Calculated properties

Formula & Symmetry & Functional & Electronic permittivity in r2SCAN \\
\hline
CaReN3 & C2/c & r2SCAN, on the structure from r2SCAN & 5.87 \\